First-principles data

Calculations on an isolated [100] nanowire with a diameter of 0.87 nm, made of silver (#225) (14 atoms per period) with r²SCAN (remark: not checked against measurements) yield an excess energy over the bulk crystal (0 K) of 0.578 eV/atom and an excess energy per nominal surface area (0 K) of 1.16 J/m².
With r²SCAN with a full core hole, we obtain for an O atom (neighbours Ga at 1.87 Å (which has 5 O), In at 2.08 Å (6 O), In at 2.14 Å (5 O); 2.56 Å from the defect) at an O vacancy (charge 0; the missing O was bonded to 3 In and 1 Zn; nearest metals In at 1.7 Å, In at 2.1 Å, Zn at 2.3 Å, In at 2.4 Å and Zn at 3.3 Å) in In-Ga-Zn oxide (amorphous, 4:1:1 metal atomic ratio) (broadened by 1 eV, energy scale aligned to the experimental peak of ZnO) (remark: not checked against measurements; a learned potential made the glass; it may ionize in a larger cell) a peak cross-section of the O K-edge absorption (1st of 3 peaks) of 1.23 Mb, a peak cross-section of the O K-edge absorption (2nd of 3 peaks) of 0.76 Mb and a peak cross-section of the O K-edge absorption (3rd of 3 peaks) of 0.42 Mb.
With B3LYP-D4/C-PCM, we obtain for the second intermediate in the aqueous cleavage of the Si-N bond of Si(OSiH3)2(OH)-NHSiH3 (a cluster model of silicon oxynitride) by water (3 further explicit waters, in pure water, associative path; at this point: adduct) a Si-N distance (bond to the leaving group) of 1.780 Å.
Calculations on the Se-vacancy defect in suspended monolayer SnSe with the puckered, black-phosphorus-like structure with dielectric-dependent range-separated hybrid r²SCAN (remark: an unsure charge correction; such values missed their lab check) yield a transition level above valence band (+2/+1) of 0.56 eV, a transition level below conduction band (+2/+1) of 1.63 eV, a transition level relative to the vacuum level (+2/+1) of -4.52 eV, a transition level above valence band (0/-2) of 1.38 eV, a transition level below conduction band (0/-2) of 0.81 eV and a transition level relative to the vacuum level (0/-2) of -3.70 eV.
With PBE0-D3(BJ)//ωB97X-D3(BJ), we obtain for the gas-phase dissociative electron attachment e⁻ + NHCl → NH⁻ + Cl (remark: not checked against measurements) a thermochemical threshold energy at 0 K of 2.52 eV.
With optB88-vdW//r²SCAN+rVV10, we obtain for the reaction CH3O3S* + H* → MeSO3H at a full inhibitor layer of methanesulfonic acid (bound by MeSO3H + OH* → CH3SO3* + H2O; 3.4 per nm²) on amorphous SiO2 with 4.1 OH per nm² (1.45 nm² cell) (remark: r2SCAN+rVV10 missed its lab check on layers' densities and losses; one patch of a glass that a learned potential made; the products lie above the transition state; the slab has a lower form) an activation barrier of 1.01 eV.
With r²SCAN with HSE06 band edges, we obtain for an interstitial Cl atom in ordered In0.125Al0.875N (#8) (ordered phase of the alloy) (remark: a lower state may be missing) a highest stable charge of 1 e and a lowest stable charge of -1 e.
Calculations on the reaction In* + F* + H(Me2amd)(g) → In(Me2amd)* + HF(g) (Me2amd = N,N'-dimethylacetamidinate) at a top In atom (originally bonded to 3 O and 3 F) on fluorinated (111) surface of cubic bixbyite In2O3, 3.4 F atoms/nm² (surface unit cell of 1.78 nm²) with rev-vdW-DF2//r²SCAN+rVV10 (remark: not checked against measurements; a state may be metastable) yield a reaction energy of the ligand's uptake of 0.19 eV.
With r²SCAN+rVV10, we obtain for Pca2₁ ZrO2 with Gd on 6.25% and Nb on 6.25% of the cation sites (stress-free, one Zr28Gd2Nb2O64 SQS, homogeneous ferroelectric reversal, oxygen shifting across the cation planes via the Pbcm phase) (remark: this method missed its lab check; real films switch at far lower fields) an intrinsic coercive field from the path's steepest slope (forward) of 13.3 MV/cm and an intrinsic coercive field from the path's steepest slope (backward) of 13.2 MV/cm.
With HSE06 (partly with r²SCAN force constants) + T-matrix, we obtain for a C atom occupying a Sb lattice site in zinc-blende gallium antimonide (#216) (in the q = -1 charge state) (remark: not checked against measurements; the defect's scattering is probably a little low; a weak resonance can come from the cell's size) a resonant phonon-scattering frequency of 2.9 THz.
Calculations on vanadium at a substitutional site in carbon (#227) (1 × 10²⁰ cm⁻³ neutral defects, each with 1 unpaired spin) with r²SCAN + T-matrix and Boltzmann transport (remark: this method missed its lab check; leaves out scattering by the defect's spin or reorientation; rough, as its electronic state depends on the k-points) yield a mean phonon-defect scattering rate from the mass change alone (4 THz) of 0.55 ns⁻¹, a mean phonon-defect scattering rate from the mass change alone (6 THz) of 3.9 ns⁻¹, a mean phonon-defect scattering rate from the mass change alone (8 THz) of 22 ns⁻¹, a mean phonon-defect scattering rate from the mass change alone (12 THz) of 350 ns⁻¹, a mean phonon-defect scattering rate from the mass change alone (16 THz) of 99 ns⁻¹ and a mean phonon-defect scattering rate from the mass change alone (24 THz) of 73 ns⁻¹.
Calculations on the P21/c monoclinic phase of HfO2 with Sr dopants at 6.25% of cation sites and charge-neutralizing O vacancies at 3.12% of sites (in-plane cell vectors of the polar phase's (111) plane scaled by +2% biaxial strain, own orientation of lowest energy, one special quasi-random Hf30Sr2O62 cell) with r²SCAN+rVV10 (remark: not checked against measurements) yield a shortest edge of the pseudocubic cell of 4.987 Å, a middle edge of the pseudocubic cell of 5.153 Å and a longest edge of the pseudocubic cell of 5.297 Å.
With r²SCAN+rVV10, we obtain for AlN:B (16.7 cat%), layered hexagonal structure with the layers fixed flat (in-plane cell vectors of the wurtzite phase's (0001) plane scaled by -2% biaxial strain, one special quasi-random Al40B8N48 cell) (remark: not checked against measurements) a lattice constant a of 2.958 Å and a lattice constant c of 5.085 Å.
With r²SCAN + T-matrix and Boltzmann transport, we obtain for a Re atom occupying an In lattice site in zinc-blende indium phosphide (#216) (neutral, defect concentration 1 × 10²⁰ cm⁻³) (remark: this method missed its lab check) a lattice thermal conductivity at 200 K of 48.8 W/(m K), a lattice thermal conductivity at 400 K of 26.4 W/(m K) and a lattice thermal conductivity at 600 K of 17.4 W/(m K).
With rev-vdW-DF2, we obtain for HCOO* dissociation to CO2* + H* on F/Rh(111) with 11.9 F atoms/nm² (1.01 nm² surface supercell) (remark: this method missed its lab check on clean surfaces' barriers; the barrier may be too high, as the path starts above the reactants' lowest state; the saddle is mainly another motion than the bond's breaking; it binds differently on the clean surface) an energy of the transition state less that on the clean surface, both relative to the gas of 1.31 eV.
Calculations on an O atom (neighbours Zn at 1.93 Å (which has 4 O), In at 2.05 Å (4 O), In at 2.21 Å (5 O), In at 2.59 Å (5 O); 3.42 Å from the defect) at an O vacancy holding one H (charge +1; as H on metal; the missing O was bonded to 2 In and 1 Ga; nearest metals In at 2.1 Å, In at 2.2 Å, Ga at 2.9 Å, Zn at 3.8 Å and Zn at 4.1 Å) in low-density amorphous InGaZnO4 (5.53 g/cm³) with r²SCAN ΔSCF (remark: not checked against measurements; a learned potential made the glass; without the cell's charged background, about 0.2 eV higher per unit of positive charge) yield a core-level O 1s binding-energy shift (relative to its element's mean in the defect-free film) of -0.36 eV.